YCd4PO4 (space group P4/mmm) was studied in GGA-PBE, where its unit-cell parameter a equals 4.658 angstrom, its unit-cell edge length c equals 7.803 angstrom, its D_calc equals 6.215 g/cm^3, its mean nearest-neighbour distance equals 2.344 angstrom, its minimum first-shell coordination distance d_min of O equals 2.237 angstrom and its maximum first-shell bond length around oxygen equals 2.330 angstrom.

Within r2SCAN meta-GGA, 4H-zinc monosulfide is found to have a unit-cell parameter a of 3.808 angstrom, a unit-cell edge length c of 12.46 angstrom, a D_calc of 4.137 g/cm^3, a mean nearest-neighbour distance of 2.332 angstrom, a minimum first-shell coordination distance d_min of Zn of 2.332 angstrom and a maximum first-shell bond length around zinc of 2.338 angstrom. In experiments on it, a = 3.81, c = 12.45 Å (4H). In experiments on ZnS (phase not stated), the density is 4.04 g/cm³.

Within r2SCAN meta-GGA, defect chalcopyrite mercury gallium sulfide is found to have a D_calc of 4.857 g/cm^3, a mean nearest-neighbour distance of 2.327 angstrom, a unit-cell parameter a of 5.586 angstrom, a unit-cell edge length c of 10.26 angstrom and an average distance from the S site to its 3 nearest neighbors of 2.379 angstrom. As measured, HgGa2S4 (I-4) has a density of 4.95 g/cm³ (direct experimental density, not x-ray) and a = 5.507, c = 10.23 Å (defect chalcopyrite, 298 K).

InGa2AlSe6 (space group Cm) was studied in PBE+D3, where its electron band mass equals 0.16 m_0.

Within GGA-PBEsol, CsRbMnHgF6 (space group I-4m2) is found to have a largest local spin magnetic moment μ_spin of 2.802 Bohr magnetons.

Fe2CO (space group R-3m) was studied in AM05 (remark: doubtful: it includes the strain energy of another functional's geometry), where its enthalpy of formation equals -0.24 eV per atom.

Within MACE-MPA-0 (machine-learned potential), L10 CoNi is found to have an energy per atom referenced to the R-3m atomic arrangement of -5.734 meV/atom.

CuCo2Ni (space group P-6m2) was studied in PET-OMat-S (machine-learned potential), where its VRH shear modulus G equals 75.08 GPa, its Young's modulus (Voigt–Reuss–Hill average) equals 198.6 GPa, its elastic stiffness c11 equals 308.1 GPa, its elastic stiffness c12 equals 156.6 GPa, its elastic stiffness c13 equals 104.3 GPa and its elastic stiffness c33 equals 330.5 GPa.